DFT (r2SCAN) predicts that Al2HfTi5N9H2 (P3m1, No. 156) has a magnetization M of 0.00 μ_B/atom.
DFT (r2SCAN) gives Ni7Be4Zn2Si (P4/mmm) a cell volume per atom of 9.8 A^3/atom.
When AlAs (F-43m) is measured, the formation enthalpy is -27.8 kcal/mol (298 K). DFT (r2SCAN) gives AlAs (P63mc, No. 186) a heat of formation of -0.62 eV per atom.
derived from AMSET without the carriers' screening of phonons (r2SCAN's bands fitted to HSE06's, with spin-orbit coupling), and from the phonons' Boltzmann equation (r2SCAN+U) gives CsCuO (Pnma, No. 62) (temperature: 300) a ZT_max (p-type, T = 600 K, κph scaled from 300 K) of 0.32.
DFT (r2SCAN) gives K2Pd3Te4 (P6222, No. 180) a phonon thermal conductivity κph in the direction where it is highest, from the Boltzmann equation with r2SCAN at 300 K of 0.49 W m-1 K-1.
Meep, on r2SCAN with the gap of G₀W₀@r2SCAN predicts that ScTaIr2Sb2 (I-42d, No. 122) (gap: G0W0, wavelength: 365, period: 100, width: 30, height: 150) has an ER of the wire-grid polarizer (WGP) at 365 nm of 50.9 dB and a wire-grid transmission for the passed polarisation at 365 nm of 57 %.
HSE06+D3 gives Cu2CdGeTe2Se2 (C2, No. 5) a magnetization M of 0.00 μ_B/atom.
DFT (r2SCAN) gives Be2AuAlO4 (P-3m1, No. 164) a cell volume per atom of 8.9 A^3/atom.
DFT (r2SCAN) gives NaCl-type HgSe a spin polarization P of the electric current (P < 0 for minority spin) of 0.00 %, a smallest principal plasma frequency of 5.20 eV, a ħω_p (largest principal component) of 5.20 eV, a ρλ product of 13.7 10⁻¹⁶ Ω m², a best-axis ρλ product of 13.7 10⁻¹⁶ Ω m² and a worst-axis ρλ product of 13.7 10⁻¹⁶ Ω m².
r2SCAN+rVV10 gives HgTe6 (C2/c, No. 15) a theoretical density of 6.96 g cm⁻³, an energy relative to the most stable decomposition products of 16 meV/atom and a cohesive energy per atom of 2.26 eV per atom.
the Bethe-Salpeter equation for an X-ray absorption spectrum (on r2SCAN's bands) gives SiS2F12 (P-3, No. 147) a BSE-calculated cross-section σ at the first peak of the sulfur K-edge NEXAFS spectrum of 1.54 Mb.
In experiments on InVO4 (phase not stated), the density is 4.61 g/cm³ (crystalline phase). DFT (r2SCAN) gives InVO4 (I41/amd, No. 141) a theoretical density of 5.20 g cm⁻³, an energy relative to the most stable decomposition products of 61 meV/atom and a cohesive energy per atom of 5.29 eV per atom.
DFT (r2SCAN) gives Ac4SbS3 (I4/mmm, No. 139) a cell volume per atom of 31.3 A^3/atom.
hybrid DFT (HSE06) gives RhTiSbO6 (P42nm, No. 102) a calculated band gap of 2.76 eV.
DFT (r2SCAN) gives the (001) surface of TmAcSc2O6 (Pmc21) a surface energy per unit area of 1.28 J/m^2.
Boltzmann equation in r2SCAN+rVV10 gives SbS2 (C2/m) a wave-like tunneling fraction of the lattice thermal conductivity at 300 K from the Boltzmann transport equation with r2SCAN of 16.26 %, an average phonon linewidth-to-frequency ratio at 300 K from the Boltzmann transport equation with r2SCAN of 6.67 % and a BTE-calculated mean phonon thermal conductivity κph at 300 K using the r²SCAN functional of 1.78 W m-1 K-1.